Simulation summary

amorphous In-Ga-Zn-O (In:Ga:Zn = 1:4:1), Ga atom (bonded to 5 O at 1.87 to 2.06 Å), pristine structure from quench run 5 by HSE06 on r2SCAN geometries (remark: such values missed their lab check; a learned potential made the glass) → ⁷¹Ga quadrupolar coupling constant C_Q 20.9 MHz
Ga2O3 in the amorphous phase, Ga atom (neighbours O at 1.83, 1.84 and 1.87 Å; H at 1.53 Å; nearest metal Ga at 3.01 Å; 1.53 Å from the defect) at interstitial H (charge -1; as H on metal; nearest metals Ga at 1.5 Å, Ga at 2.6 Å, Ga at 2.6 Å, Ga at 2.7 Å and Ga at 3.4 Å) by r2SCAN (remark: such values missed their lab check; a learned potential made the glass; usually not the lowest form at this charge) → ⁷¹Ga quadrupolar coupling constant C_Q -24.0 MHz, asymmetry parameter of the nuclear quadrupole interaction 0.60
amorphous In-Ga-Zn-O (In:Ga:Zn = 1:3:6), Ga atom (bonded to 4 O; 3.74 Å from the defect) at an O vacancy (charge +2; the missing O was bonded to 2 Ga and 1 Zn; nearest metals Ga at 2.0 Å, Zn at 2.5 Å, Zn at 3.1 Å, Ga at 3.2 Å and Zn at 3.4 Å) by HSE06 on r2SCAN geometries (remark: such values missed their lab check; a learned potential made the glass; includes a lasting rearrangement of the glass) → ⁷¹Ga quadrupolar coupling constant C_Q -14.1 MHz
indium gallium oxide (amorphous, 1 In per 1 Ga), Ga atom (bonded to 4 O at 1.81 to 1.87 Å), pristine structure from quench run 8 by HSE06 on r2SCAN geometries (remark: such values missed their lab check; a learned potential made the glass) → ⁷¹Ga quadrupolar coupling constant C_Q 24.8 MHz
amorphous Ga-Zn oxide (Ga:Zn = 1:2), Ga atom (bonded to 4 O at 1.80 to 1.88 Å) (the 3rd highest in coupling of 3 such), defect-free, quenched sample 4 by r2SCAN (remark: such values missed their lab check; a learned potential made the glass) → ⁷¹Ga quadrupolar coupling constant C_Q -11.4 MHz, asymmetry parameter of the nuclear quadrupole interaction 0.85
indium gallium oxide (amorphous, 1 In per 2 Ga), Ga atom (bonded to 5 O; 2.52 Å from the defect) at an O vacancy (charge +2; the missing O was bonded to 3 In and 1 Ga; nearest metals In at 2.3 Å, In at 2.3 Å, Ga at 2.5 Å, In at 2.9 Å and Ga at 3.6 Å) by HSE06 on r2SCAN geometries (remark: such values missed their lab check; a learned potential made the glass; includes a lasting rearrangement of the glass; the sign means little, as η is near 1) → ⁷¹Ga quadrupolar coupling constant C_Q -11.5 MHz
amorphous In-Ga-Zn-O (In:Ga:Zn = 1:2:1), Ga atom (bonded to 4 O and 1 H; to 4 O without the defect; 1.88 Å from the defect) at interstitial H (charge -1; as H on metal; nearest metals Zn at 1.7 Å, Ga at 1.9 Å, Zn at 2.4 Å, Ga at 2.5 Å and In at 3.4 Å) by HSE06 on r2SCAN geometries (remark: such values missed their lab check; a learned potential made the glass; usually not the lowest form at this charge) → ⁷¹Ga quadrupolar coupling constant C_Q -21.8 MHz
indium gallium oxide (amorphous, 1 In per 5 Ga), Ga atom (bonded to 4 O; 3.60 Å from the defect) at an O vacancy (charge 0; the missing O was bonded to 1 In and 2 Ga; nearest metals Ga at 1.5 Å, Ga at 1.7 Å, In at 2.2 Å, Ga at 3.5 Å and Ga at 3.6 Å) by LAK on r2SCAN geometries (remark: such values missed their lab check; a learned potential made the glass) → ⁷¹Ga quadrupolar coupling constant C_Q 29.8 MHz
gallium zinc oxide (amorphous, 5 Ga per 1 Zn), Ga atom (bonded to 5 O; 3.51 Å from the defect) at an O vacancy (charge 0; the missing O was bonded to 3 Ga; nearest metals Ga at 1.5 Å, Ga at 1.6 Å, Ga at 2.3 Å, Ga at 3.4 Å and Ga at 3.4 Å) by LAK on r2SCAN geometries (remark: such values missed their lab check; a learned potential made the glass) → ⁷¹Ga quadrupolar coupling constant C_Q 13.1 MHz
indium gallium oxide (amorphous, 2 In per 1 Ga), Ga atom (bonded to 4 O; 2.76 Å from the defect) at interstitial H (charge -1; as a hydroxyl; nearest metals Ga at 2.4 Å, In at 2.6 Å, Ga at 2.8 Å, In at 3.0 Å and In at 3.1 Å) by r2SCAN (remark: such values missed their lab check; a learned potential made the glass; metals trap two of the electrons, and in HSE06 such forms are almost never as stable as charge +1) → ⁷¹Ga quadrupolar coupling constant C_Q -16.5 MHz, asymmetry parameter of the nuclear quadrupole interaction 0.86
amorphous In-Ga oxide (In:Ga = 3:1), Ga atom (with a share of the trapped electrons; neighbours O at 1.88, 1.88 and 2.00 Å; nearest metal In at 2.67 Å; 1.7 Å from the defect) at an O vacancy holding one H (charge -1; as H on metal; the missing O was bonded to 3 In and 1 Ga; nearest metals Ga at 1.7 Å, In at 1.9 Å, In at 2.4 Å, In at 2.5 Å and In at 3.6 Å) by HSE06 on r2SCAN geometries (remark: such values missed their lab check; a learned potential made the glass; it may ionize in a larger cell; metals trap two of the electrons, and in HSE06 such forms are almost never as stable as charge +1; the sign means little, as η is near 1) → ⁷¹Ga quadrupolar coupling constant C_Q -23.7 MHz, asymmetry parameter of the nuclear quadrupole interaction 0.97
amorphous In-Ga-Zn-O (In:Ga:Zn = 2:1:2), Ga atom (bonded to 4 O and 1 H; to 4 O without the defect; 1.77 Å from the defect) at interstitial H (charge -1; as H on metal; nearest metals Zn at 1.6 Å, Ga at 1.8 Å, In at 2.8 Å, In at 3.1 Å and In at 3.3 Å) by HSE06 on r2SCAN geometries (remark: such values missed their lab check; a learned potential made the glass; usually not the lowest form at this charge) → ⁷¹Ga quadrupolar coupling constant C_Q 14.1 MHz
amorphous In-Ga-Zn-O (In:Ga:Zn = 2:3:1), Ga atom (bonded to 4 O at 1.79 to 1.95 Å), pristine structure from quench run 4 by HSE06 on r2SCAN geometries (remark: such values missed their lab check; a learned potential made the glass) → ⁷¹Ga quadrupolar coupling constant C_Q -18.8 MHz
amorphous Ga-Zn oxide (Ga:Zn = 1:1), Ga atom (bonded to 6 O; 3.89 Å from the defect) at interstitial H (charge -1; as H on metal; nearest metals Zn at 1.7 Å, Zn at 1.7 Å, Ga at 3.1 Å, Ga at 3.2 Å and Ga at 3.4 Å) by LAK on r2SCAN geometries (remark: such values missed their lab check; a learned potential made the glass; usually not the lowest form at this charge) → ⁷¹Ga quadrupolar coupling constant C_Q 15.4 MHz
amorphous In-Ga-Zn-O (In:Ga:Zn = 1:3:2), Ga atom (bonded to 4 O at 1.80 to 1.87 Å), pristine structure from quench run 8 by r2SCAN (remark: such values missed their lab check; a learned potential made the glass) → ⁷¹Ga quadrupolar coupling constant C_Q -14.9 MHz, asymmetry parameter of the nuclear quadrupole interaction 0.40
gallium zinc oxide (amorphous, 1 Ga per 5 Zn), Ga atom (with a share of the trapped electrons; neighbours O at 1.89, 1.90 and 2.06 Å; nearest metal Zn at 2.42 Å; 3.33 Å from the defect) at interstitial H (charge -1; as a hydroxyl; nearest metals Ga at 2.4 Å, Zn at 2.4 Å, Zn at 2.8 Å, Zn at 3.0 Å and Zn at 3.1 Å) by r2SCAN (remark: such values missed their lab check; a learned potential made the glass; metals trap two of the electrons, and in HSE06 such forms are almost never as stable as charge +1; includes a lasting rearrangement of the glass) → ⁷¹Ga quadrupolar coupling constant C_Q 23.9 MHz, asymmetry parameter of the nuclear quadrupole interaction 0.72